crystal & symmetry & method & shear modulus (VRH average) [GPa] & E_VRH [GPa] & second-order elastic constant C11 [GPa] & second-order elastic constant C12 [GPa] & second-order elastic constant C13 [GPa] & second-order elastic constant C33 [GPa] & experimental value \\
\hline
copper indium telluride & #156 & PBE & 16.07 & 42.51 & 63.58 & 32.75 & 21.17 & 82.13 & CuInTe2 (chalcopyrite, I-42d): Young's modulus 64 GPa (ultrasound) \\